DFT results

compound	space group	method	bulk modulus K [GPa]
B2AsP	Pmc21	r2SCAN+rVV10	157